Simulation summary

Boltzmann equation in the hybrid HSE06 run on triclinic La4 O7 Se3 (space group P-1), temperature: 300 finished: HSE06 average phonon linewidth-to-frequency ratio at 300 K = 13.0 %
r²SCAN run on NbO(PO4) (space group Pna21) finished: theoretical density = 2.99 g/cm³, energy above the convex hull of competing phases = 46 meV per atom, energy of cohesion = 6.08 eV per atom
r²SCAN run on tetragonal Al4 Cu1 (space group P4/nmm) finished: compression modulus = 103 GPa
HSE run on monoclinic Ga2 O7 Si2 (space group C2/m) finished: computed band gap = 5.74 eV
HSE run on delafossite CuAlO2 (space group R-3m), temperature: 300 finished: c-axis lattice thermal conductivity at 300 K from the Boltzmann transport equation with HSE06 = 76.83 W/m-K, HSE06 gain in phonon thermal conductivity at 300 K on removing isotope scattering = 1.8 %; vs experiment: thermal conductivity 3.5 W/(m K) (delafossite, 298 K, bulk material)
r²SCAN+U run on cubic Cu3 Mo1 O6 (space group Pa-3) finished: magnetic moment per atom = 0.00 μB per atom
r²SCAN run on monoclinic Be1 F3 Li1 (space group C2/c), (110) slab finished: surface formation energy = 0.42 J/m^2
r²SCAN run on rhombohedral B1 O3 P1 (space group R3) finished: modulus of rigidity = 81 GPa, tensile modulus = 187 GPa